Simulation summary

Compound & Symmetry & System & Functional & Remark & Result & measured \\
\hline
tetragonal KLiSiAs$_{2}$ & I-4m2 & - & r2SCAN with independent particles and r2SCAN's gap, where absorption reaches 1 per μm & by direct transitions alone, 0.18 eV above the indirect gap & E(α = 1 μm⁻¹) 0.81 eV & - \\
rhombohedral TaCaCsO₄ & R3̄, rhombohedral & gap: HSE06, wavelength: 589, thickness: 500 & r2SCAN with independent particles and HSE06's gap, where absorption reaches 1 per μm & by direct transitions alone, 0.38 eV above the indirect gap & E(α = 1 μm⁻¹) 5.99 eV & - \\
monoclinic CsBrCl$_{4}$ & C2/m & - & r2SCAN+rVV10 with independent particles and HSE06's gap, where absorption reaches 1 per μm & 0.34 eV above the gap & E(α = 1 μm⁻¹) 3.85 eV & - \\
Sn2ClF3 & P213 & - & r2SCAN with independent particles and HSE06's gap, where absorption reaches 1 per μm & - & E(α = 1 μm⁻¹) 4.58 eV & - \\
triclinic ICl$_{3}$ & P-1 & - & r2SCAN+rVV10 with independent particles and HSE06's gap, where absorption reaches 1 per μm & by direct transitions alone, 0.60 eV above the indirect gap & E(α = 1 μm⁻¹) 3.19 eV & - \\
tetragonal BiOI & - & - & r2SCAN+rVV10 with independent particles and r2SCAN+rVV10's gap, where absorption reaches 1 per μm & by direct transitions alone, 0.53 eV above the indirect gap & E(α = 1 μm⁻¹) 2.43 eV & - \\
CsCuO2 & Cmcm & - & r2SCAN with independent particles and HSE06's gap, where absorption reaches 1 per μm & by direct transitions alone, 0.41 eV above the indirect gap & E(α = 1 μm⁻¹) 3.43 eV & - \\
BaUO2F4 & I-4 & - & an independent-particle absorption spectrum (r2SCAN, shifted to HSE06's gap) & - & E(α = 1 μm⁻¹) 6.16 eV; electronic contribution to the relative permittivity at the independent-particle level 2.32; Abbe no. 56.7; polarization anisotropy of the absorption onset 0.64 eV; calculated absorption onset offset E$_{onset}$ − E$_{g}$ 1.19 eV & - \\
trigonal HgInGaSe$_{2}$ & P3m1 & - & r2SCAN+rVV10 with independent particles and HSE06's gap, where absorption reaches 1 per μm & - & E(α = 1 μm⁻¹) 1.60 eV & - \\
cubic MoSeBr & F-43m & - & an independent-particle absorption spectrum (r2SCAN, shifted to HSE06's gap) & - & E(α = 1 μm⁻¹) 2.04 eV; electronic contribution to the relative permittivity at the independent-particle level 9.73; polarization anisotropy of the absorption onset 0.00 eV; calculated absorption onset offset E$_{onset}$ − E$_{g}$ 0.31 eV & - \\
rhombohedral AsPSe$_{3}$ & R3m & - & r2SCAN+rVV10 with independent particles and HSE06's gap, where absorption reaches 1 per μm & by direct transitions alone, 0.14 eV above the indirect gap & E(α = 1 μm⁻¹) 0.84 eV & - \\
monoclinic CsZnAs & C2/m & - & r2SCAN+rVV10 with independent particles and HSE06's gap, where absorption reaches 1 per μm & - & E(α = 1 μm⁻¹) 1.97 eV & - \\
Y3HgInCl12 & Cm & - & r2SCAN+rVV10 with independent particles and HSE06's gap, where absorption reaches 1 per μm & 1.98 eV above the gap & E(α = 1 μm⁻¹) 3.05 eV & - \\
cubic Ag$_{4}$I$_{3}$Br & Pm-3m & gap: HSE06, wavelength: 589, thickness: 500 & r2SCAN+rVV10 with independent particles and HSE06's gap, where absorption reaches 1 per μm & by direct transitions alone, 2.33 eV above the indirect gap & E(α = 1 μm⁻¹) 3.75 eV & - \\
orthorhombic BaHgSe$_{2}$ & Cmc2$_{1}$ & - & r2SCAN with independent particles and vdW-DF-cx's gap, where absorption reaches 1 per μm & - & E(α = 1 μm⁻¹) 0.95 eV & - \\
cubic GeTe & Fm-3m & - & an independent-particle absorption spectrum (r2SCAN, shifted to HSE06's gap) & - & E(α = 1 μm⁻¹) 0.50 eV; electronic contribution to the relative permittivity at the independent-particle level 65.72; polarization anisotropy of the absorption onset 0.00 eV; calculated absorption onset offset E$_{onset}$ − E$_{g}$ 0.00 eV & GeTe (R3m): electronic permittivity = 37 (crystalline, degenerate p-type) \\